First-principles data

formula; symmetry; case; theory; remark; result
ScPtSi; Pnma; r2SCAN structure, axes b < a < c; LAK; -; G/A (ballistic) across (111) 0.496 ×10¹⁵ S/m²
isolated neutral Ga–Hf atom pair; -; lowest state found, referenced to the free atoms; scalar-relativistic MP2; not checked against measurements; pair interaction energy at an interatomic distance of 0.9 Å 265.8 eV
indium gallium zinc oxide (InGaZnO₄); P2/m, #10; vacancy–vacancy defect pair (V_O–V_O), ordered cation arrangement, most stable geometry at each charge q; HSE; not checked against measurements; "lowest principal value of the force dipole tensor at defect charge q = 0 (positive when it dilates the crystal) -16.3 eV; second-largest principal component of the elastic dipole tensor for charge state 0 (positive if the defect expands the lattice) -15.1 eV; elastic dipole tensor, max. principal value (q = 0, > 0 for expansion) -7.3 eV"
the product complex of the gas-phase abstraction SiH3N(CH3)2 + O → SiH2N(CH3)2 + OH; -; triplet; ωB97M-V//ωB97X-D3(BJ); not checked against measurements; relative enthalpy at 298 K (vs. separated reactants) -71.5 kJ mol⁻¹
fluorine diffusion from below toward the Ru(0001) surface; -; 1.7 F atoms/nm², from its most stable site 2.15 to 4.3 Å deep to that on the surface; rev-vdW-DF2 + harmonic transition-state theory; not checked against measurements; "decimal logarithm of the rate constant k in reciprocal seconds at 200 °C -1.3; decimal logarithm of the rate constant k in reciprocal seconds at 300 °C 1.2; decimal logarithm of the rate constant k in reciprocal seconds at 400 °C 2.9"
isolated neutral Sr–Sr diatomic system; -; lowest-energy state found, zero impact parameter, as a function of c.m. collision energy; scalar-relativistic PBE0; not checked against measurements; "turning-point distance for a collision energy of 1000 eV 0.636 angstrom; turning-point distance for a collision energy of 3000 eV 0.4552 angstrom"
alpha-Al₂O₃; -; oxygen–chlorine defect pair (Oᵢ–Cl_O), ground-state configuration in each charge state; DD-r²SCAN; not checked against measurements; "relaxation volume at charge +1, Fermi level at the top of the valence band 20.9 Å³; relaxation volume at charge +1, Fermi level at the bottom of the conduction band 29.0 Å³; change in formation energy per unit tensile biaxial strain in the (001) plane for charge state +1 with the Fermi level at the valence band maximum -532 meV/%; rate of change of the formation energy with uniaxial-stress tensile strain along [100], q = +1, Fermi energy at the valence band edge, lowest value over orientations -259 meV/%; strain coefficient of the formation energy (tension positive) for uniaxial loading along [100] with free lateral relaxation, most positive over orientations, charge +1, Fermi level at E_V -114 meV/%"
AlMe3 adsorbed on fluorinated monoclinic HfO2(001), with 7.6 bridging F per nm²; -; molecular adsorption, coverage 0.95 nm⁻²; r²SCAN+rVV10; "one of several forms of this termination; the surface is metastable, as it has a lower form"; "net charge of the adsorbed species by Bader partitioning 0.19 e; vacuum level shift ΔE_vac due to adsorption 0.19 eV"
gallium arsenide (GaAs); -; substitutional fluorine on the arsenic site (F_As), charge +1, spin 1/2, about Cs symmetry, nucleus: As with 4 Ga at 2.44 to 2.46 Å, 2.45 Å from the atom with the most spin, mean of 2 alike; PBEsol on HSE06 geometries; this charge is never the stable one; "⁷⁵As nuclear quadrupole coupling constant 22.0 MHz; Voronoi spin population of the atom 0.051 electrons"
random zinc-blende In0.5Al0.5P alloy; -; -; r²SCAN; -; "average net Bader charge of Al 2.20 e; average net Bader charge of In 0.97 e; average net Bader charge of P -1.59 e"
Ir; Fm-3m, #225; substrate-free layer, 0.27 nm thick, parallel to the (110) plane, 2-layer slab; PBEsol on rescaled r²SCAN geometries; -; g(E_F), electronic density of states per atom at the Fermi level 1.00 states/(eV atom)
amorphous In-Ga-Zn oxide (In:Ga:Zn = 3:1:2); -; "Zn atom (bonded to 4 O; 3.79 Å from the defect) at an O vacancy holding one H (charge +1; as H on metal; the missing O was bonded to 2 In and 1 Ga; nearest metals In at 2.0 Å, In at 2.4 Å, Ga at 2.4 Å, Ga at 3.2 Å and Zn at 3.5 Å)"; r²SCAN; "not checked against measurements; a learned potential made the glass; without the cell's charged background, about 0.2 eV higher per unit of positive charge; with the core hole its sign may differ"; "Zn 1s BE shift (initial state only) vs. mean Zn BE of the defect-free film 0.11 eV; ΔE_B(Zn 1s, initial state) with respect to the same site in the defect-free cell 0.01 eV"
gas-phase reaction [ZnHMe]2 → 2 ZnHMe; -; -; a collision-limit estimate on ωB97M(2)//PBE0-D3(BJ); not checked against measurements; "log10 of the upper-bound first-order rate constant (s⁻¹) in the high-pressure limit at 200 °C 12.1; log10 of the upper-bound first-order rate constant (s⁻¹) in the high-pressure limit at 300 °C 13.0"
orthorhombic-phase (100) Hf₀.₅Zr₀.₅O₂ on top of a-SiO₂; -; "Hf atom (bonded to 6 O at 2.10 to 2.18 Å; 2.2 Å from the defect's centre; 4.1 Å into the orthorhombic Hf0.5Zr0.5O2 from the interface) at an O vacancy (charge +1; spin moment 1 μB; 3.0 Å into the orthorhombic Hf0.5Zr0.5O2 from the interface) in a stack"; r²SCAN ΔSCF on HSE06 geometries; "atoms' shifts narrowly missed their lab check; one small model of the interface; the alloy is an ordered stand-in; the mean of any spin-split line; the frozen core made Hf's shifts 21% too large in test molecules"; change in the same atom's Hf 4f binding energy on introducing the defect -0.17 eV
gas-phase dissociation SiCpMe2 → SiMe2 + Cp; -; -; r²SCAN-D4//ωB97X-D3(BJ); not checked against measurements; bond dissociation energy at 0 K 2.17 eV
niobium arsenide (NbAs); I4₁md, #109; substrate-free layer, 0.59 nm thick, parallel to the (001) plane, thickness: 4 atomic layers, termination: asymmetric (Nb on top), top-side adsorbate: ordered O at 8.3 atoms/nm², temperature: 300 K, transport axis: in-plane <100> with the lower conductance; PBEsol on rescaled r²SCAN geometries; not checked against measurements; "ballistic-limit G/W (chemical potential shift Δμ = -0.2 eV) 3.43 G₀/nm; ballistic-limit G/W (chemical potential shift Δμ = -0.1 eV) 2.96 G₀/nm; ballistic-limit G/W (chemical potential shift Δμ = +0.1 eV) 3.19 G₀/nm; ballistic-limit G/W (chemical potential shift Δμ = +0.2 eV) 3.36 G₀/nm"